Simulation summary

r2SCAN-L predicts that Ga2YSb (space group P4/mmm) has an average DOS within approximately ±0.4 eV of the Fermi level of 0.367 states/eV per atom. HSE06 hybrid DFT gives a Re-on-Sc substitution in rock-salt scandium monoselenide (space group Fm-3m) (6.25% Re) an average DOS within approximately ±0.4 eV of the Fermi level of 0.418 states/eV per atom. optB88-vdW gives GaTi6Si (space group P-6m2) an average DOS within approximately ±0.4 eV of the Fermi level of 1.027 states/eV per atom. DFT (PBEsol) predicts that a neutral vanadium-on-Rh antisite in RhV3Hf2 (space group R-3m) (24-atom cell) has an average DOS within approximately ±0.4 eV of the Fermi level of 1.177 states/eV per atom. DFT (PBEsol) predicts that a Cl-on-O substitution in FeHfBa2O6 (space group Fm-3m) (1 in 18) has an average DOS within approximately ±0.4 eV of the Fermi level of 0.307 states/eV per atom, a spin polarization near the Fermi level of -78.52 %, a total magnetic moment per cell of 11.03 μ_B and a highest spin magnetic moment among all atomic sites of 2.801 μ_B. DFT (PBEsol) predicts that a Cd-on-Ga substitution (site 1 of 2) in GaMg2 (space group P31c) (1 in 18) has an average DOS within approximately ±0.4 eV of the Fermi level of 0.348 states/eV per atom. DFT (PBEsol) predicts that Ta2CN (space group Cmc21) has an average DOS within approximately ±0.4 eV of the Fermi level of 0.501 states/eV per atom. DFT-LDA gives a Zn-on-Al substitution in B2 nickel monoaluminide (space group Pm-3m) (12.5% Zn) an average DOS within approximately ±0.4 eV of the Fermi level of 0.479 states/eV per atom. HSE06 hybrid DFT predicts that a Pt-on-Al substitution in B2 iron monoaluminide (1 in 16) (remark: doubtful: the cell isn't fully relaxed) has an average DOS within approximately ±0.4 eV of the Fermi level of 0.204 states/eV per atom, a spin polarization near the Fermi level of -8.21 %, a total magnetic moment per cell of 41.18 μ_B and a highest spin magnetic moment among all atomic sites of 3.064 μ_B. AM05 gives C substituting for N (site 2 of 7) in Cr2Ti3Hf2N7 (space group R3m) (14.3% C) an average DOS within approximately ±0.4 eV of the Fermi level of 0.533 states/eV per atom, a spin polarization near the Fermi level of -0.47 %, a total magnetic moment per cell of 2.27 μ_B and a highest spin magnetic moment among all atomic sites of 2.272 μ_B. r2SCAN meta-GGA predicts that a Pd-on-Mn substitution (next to 6 Al and 6 Mn) in gamma2-Al8Mn5 (1 in 10) has an average DOS within approximately ±0.4 eV of the Fermi level of 0.482 states/eV per atom, a spin polarization near the Fermi level of -28.06 %, a total magnetic moment per cell of 26.66 μ_B and a highest spin magnetic moment among all atomic sites of 3.598 μ_B. mBEEF predicts that a Mo-on-Ti substitution (site 2 of 4) in Al6CuTi7 (space group P2/m) (1 in 14) has an average DOS within approximately ±0.4 eV of the Fermi level of 0.803 states/eV per atom. r2SCAN meta-GGA gives Cr substituting for Mn in SrMnNiAs2 (space group I-4m2) (1 in 5) an average DOS within approximately ±0.4 eV of the Fermi level of 0.502 states/eV per atom, a spin polarization near the Fermi level of 57.57 %, a total magnetic moment per cell of 14.2 μ_B and a highest spin magnetic moment among all atomic sites of 3.636 μ_B. DFT-LDA gives In3NAsSb (space group Imm2) an average DOS within approximately ±0.4 eV of the Fermi level of 0.233 states/eV per atom. DFT (PBEsol) predicts that Fe4Ca4P4C3N (space group I4mm) has an average DOS within approximately ±0.4 eV of the Fermi level of 0.663 states/eV per atom, a spin polarization near the Fermi level of -36.59 %, a highest spin magnetic moment among all atomic sites of 0.619 μ_B and an enthalpy of mixing ΔH_mix from the P4/nmm end members CaFePN and CaFePC of -1.734 meV atom⁻¹. DFT (PBEsol) predicts that Ba2GeTe5 (space group Cm) has an average DOS within approximately ±0.4 eV of the Fermi level of 0.167 states/eV per atom.